First-principles data

r2SCAN+rVV10 predicts that hexagonal BaAg5(0001) on top of B1 MgO(100), fit 2 (remark: this method failed a lab check: work of separation) has a work of separation per unit area of 0.683 J/m2. r2SCAN+rVV10 gives fcc Cu(100) on top of cubic Ge(100) (remark: this method failed a lab check: work of separation) a work of separation per unit area of 2.13 J/m2. r2SCAN+rVV10 predicts that cubic ScAl3(100) on top of cubic ZnS(110) (remark: this method failed a lab check: work of separation) has a work of separation per unit area of 1.18 J/m2. r2SCAN+rVV10 gives cubic ZnSe(111)B on top of trigonal La2O3(0001), fit 2 a work of separation per unit area of 0.998 J/m2, a minimum distance across the interface d_min of 1.86 angstrom and an interface dipole Δ of 0.460 eV.